cubic Nb4CN3 (Pm-3m, cubic) by PBE → formation energy -0.9 eV/atom
InNaO (P4/mmm) by PBEsol → elastic constant C33 234.1 GPa, elastic constant C44 37.57 GPa, Poisson's ratio (Hill average) 0.209, longitudinal speed of sound in a polycrystal 4.482 km/s, transverse speed of sound in a polycrystal 2.718 km/s, elastic Debye temperature 350.6 K
wurtzite BeSe, +3% biaxial strain in the (0001) plane, other dimensions held by PBEsol → energy relative to the unstrained cell 17.61 meV/atom, mean in-plane stress, positive in tension 5.298 GPa
hexagonal PbHgSeTe (P63mc, hexagonal) by r²SCAN+D3(BJ) → hole mass (harmonic mean over directions) 0.543 m_e
tetragonal lanthanum iridium silicide LaIrSi3 (I4mm, tetragonal), -3% biaxial strain in the (001) plane, other dimensions held by r2SCAN (remark: without LO-TO splitting) → highest zone-center phonon frequency 411 cm-1
vanadium tin sulfide VSn3S8, two-dimensional structure, +0.75% biaxial strain in its plane by RPBE (remark: doubtful: the cells may be in different spin or electronic states, so their differences needn't come from the stated change) → density of states within about 0.2 eV of the Fermi level 0.322 states/eV per atom, spin polarisation near the Fermi level 98.21 %, largest spin moment on one atom 0.904 μB
In3Al3AsSb5 (P3m1) by PET-MAD-S 1.6 (machine-learned potential) (remark: without LO-TO splitting) → highest zone-center phonon frequency 326 cm-1
tetragonal magnesium tin oxide MgSnO2 (P4/nmm, tetragonal) by rVV10 → formation energy -1.9 eV/atom
ReSSe (P3m1) by optB88-vdW (remark: doubtful: it includes the strain energy of another functional's geometry) → formation energy -0.2 eV/atom
vacancy-ordered double perovskite Rb2SnBr6, +3% biaxial strain in the (110) plane by LDA → energy relative to the unstrained cell 7.813 meV/atom, mean in-plane stress, positive in tension 1.306 GPa
Nb3CN2 (P-3m1) by RPBE → density of states within about 0.4 eV of the Fermi level 0.433 states/eV per atom
GeSiN2O (Cc) by BLYP → hole mass (harmonic mean over directions) 2.250 m_e
trigonal GeTa4C4Sn (P3m1, trigonal) by WC → calculated band gap 0.0 eV
cubic magnesium gadolinium tin carbide Mg17Gd6Sn6C (Fm-3m, cubic) by PBE+U → largest spin moment on one atom 6.980 μB
Zn2HfSiO6 (R3) by PBEsol → lattice constant a 5.053 Å, lattice constant c 13.46 Å, density 7.254 g/cm³, mean distance to the nearest neighbour 1.862 Å
tetragonal NaBa2LaTi4O12 (P-42m, tetragonal), on the lattice of NaPb2LaTi4O12 by revPBE → calculated smallest direct gap 1.828 eV